Formula & Symmetry & Case & Method & Result & observed \\
\hline
intermetallic PtTi & P213, no. 198 & - & HSE & calculated energy gap 0.00 eV & - \\
PbTl2MoWO8 & R3m, no. 160 & - & GGA-PBEsol & volume 17.4 Å^3/atom & - \\
ordered CoS0.25Se0.75 & Pmn21, no. 31 & - & LAK & density of states N(E) averaged over approximately EF ± 0.4 eV 0.502 states/eV per atom & - \\
Sc2CS & R-3m & - & r²SCAN-L & volume 15.2 Å^3/atom & - \\
ordered BCl1.5I1.5 & P-6, no. 174 & pressurized to 1 GPa & HSE06+D3 & calculated lowest direct bandgap 3.715 eV & - \\
Ba4SrMgN2Bi2 & Cmmm, no. 65 & - & GGA-PBEsol & minimum optical phonon frequency ω_min at the Γ point (imaginary modes negative) 20.18 cm^-1 & - \\
intermetallic MnFe8Co3Pt4 & P4mm, no. 99 & - & HSEsol & calculated energy gap 0.00 eV & - \\
scandium aluminum gallium nitride (Sc2AlGaN4) & Pm, no. 6 & pressurized to 10 GPa & B1WC & calculated lowest direct bandgap 2.837 eV & - \\
lead tin sulfide (Pb2SnS3) & Amm2, no. 38 & - & r²SCAN+rVV10 & volume 25.2 Å^3/atom & - \\
BaBiPO6 & P312, no. 149 & - & HSE & calculated energy gap 3.11 eV & - \\
K3Rb3H4F2 & C2, no. 5 & - & SevenNet-0 (machine-learned potential) & minimum optical phonon frequency ω_min at the Γ point (imaginary modes negative) 41.83 cm^-1 & - \\
ordered In0.5Ga0.5Te & P3m1, no. 156 & - & HSEsol & calculated lowest direct bandgap 0.865 eV; harmonic mean of the directional hole effective masses 0.219 mₑ & - \\
intermetallic CrAl3 & I4/mmm, no. 139 & - & r²SCAN & volume 14.7 Å^3/atom & - \\
GdCuGe & P63/mmc & - & GGA-PBEsol & magnetic moment per atom 2.35 μB per atom & - \\
intermetallic NiAg4Cu3 & C2/m, no. 12 & - & r²SCAN & density 9.857 g/cm3; mean NN distance 2.701 angstrom; lattice parameter a 9.444 angstrom; length of lattice vector b 5.468 angstrom; cell length c 5.403 angstrom; β angle of the conventional unit cell 124.7 deg & - \\
platinum silicide (Pt4Si) & P4/nmm, no. 129 & - & HSE & density of states N(E) averaged over approximately EF ± 0.2 eV 0.310 states/eV per atom & - \\
Hf2TiSe3Te3 & Cm, no. 8 & - & DFT-LDA & density of states N(E) averaged over approximately EF ± 0.2 eV 0.285 states/eV per atom & - \\
titanium rhenium sulfide (TiReS4) & P-3m1, no. 164 & - & rev-vdW-DF2 & density of states N(E) averaged over approximately EF ± 0.4 eV 0.645 states/eV per atom; electron spin polarization in an energy window around EF 5.51 %; max. atomic spin moment ms 0.281 μ_B & - \\
wurtzite CdSe & P63mc & +2.25% shear strain between [0001] and [11-20] & rev-vdW-DF2 & calculated energy gap 0.42 eV & unstrained CdSe (P63mc): band gap 1.7 eV (300 K) \\
indium tin sulfide (In4SnS4) & Pa-3, no. 205 & - & HSE & calculated energy gap 2.08 eV & - \\
intermetallic CoCu2 & P-3m1, no. 164 & +3% (0001) biaxial strain & DFT-LDA & calculated energy gap 0.00 eV & - \\
HfZr2S4Se2 & P-3m1 & - & GGA-PBEsol & harmonic mean of the directional hole effective masses 0.297 mₑ & - \\
Bi3SbSeTe5 & R3m, no. 160 & - & HSE06+D3 & calculated energy gap 0.77 eV & - \\
C10H10O4Te2 & P-1 & - & TPSSh & calculated lowest direct bandgap 3.579 eV & - \\
BeCu2GeS4 & I-4, no. 82 & - & GGA-PBEsol & calculated lowest direct bandgap 1.019 eV & - \\
ordered ZrGa0.75Al0.25 & Pmm2, no. 25 & - & GGA-PBEsol & bulk modulus 120 GPa & - \\
SrPb2Te3 & P-3m1 & on the lattice of SrCa2Te3 & r²SCAN & optical absorption threshold at 10 per micron 2.178 eV; reflectivity at 589 nm 43.40 %; index of refraction n for 589 nm light 4.840; extinction coefficient at 589 nm 0.313; index of refraction n for 193 nm light 0.887; extinction coefficient at 193 nm 1.464 & - \\
PtSi2 & C2/m & - & PET-OMat-S (machine-learned potential) & formation energy -0.35 eV/atom & - \\
intermetallic SrNiCoSn2 & P4/nmm, no. 129 & -0.5% (001) biaxial strain & TM & density of states N(E) averaged over approximately EF ± 0.2 eV 0.893 states/eV per atom & - \\
intermetallic WMnFeZn & F-43m, no. 216 & constrained to the WMnFeAl lattice & MACE-MPA-0 (machine-learned potential) & VRH shear modulus G 69.14 GPa; Young's modulus (Voigt–Reuss–Hill average) 188.0 GPa; stiffness matrix element C11 266.4 GPa; stiffness matrix element C12 202.4 GPa; stiffness matrix element C44 115.1 GPa; Poisson's ratio (Hill) 0.360 & - \\
intermetallic K2Cu & P6/mmm, no. 191 & - & HSE & volume 39.9 Å^3/atom & - \\
strontium phosphide (SrP6) & Fddd, no. 70 & - & DFT-LDA & calculated energy gap 0.00 eV & - \\